DFT results

Q: What does LAK ΔSCF on r2SCAN geometries give for a Zn atom (neighbours O at 1.97, 2.02 and 2.10 Å; H at 1.68 Å; nearest metal Ga at 3.01 Å; 1.68 Å from the defect) at interstitial H (charge -1; as H on metal; nearest metals Zn at 1.7 Å, Ga at 1.9 Å, Ga at 2.8 Å, In at 2.8 Å and Zn at 2.9 Å) in amorphous InGaZnO_x (In/Ga/Zn molar ratio 1/3/6) (remark: not checked against measurements; a learned potential made the glass; usually not the lowest form at this charge; without the cell's charged background, about 0.2 eV higher per unit of positive charge)?
A: The ΔBE(Zn 2p) relative to the Zn mean in the defect-free film is 0.13 eV.

Q: What does DFT-PBEsol give for the band of the antisymmetric C-H stretch of CH3 bonded to Si (6 modes per cell) at the reacting site after the step O-H* + SiMe3(NMe2) → O-SiMe3* + HNMe2 on hydroxylated (001) surface of monoclinic ZrO2 with 7.5 bridging OH groups per nm² (slab model with a cell area of 1.1 nm²) (remark: not checked against measurements; the product may have lower forms; rough, from few k-points)?
A: The integrated IR absorption intensity per cell, summed over both in-plane polarisations is 37 km/mol.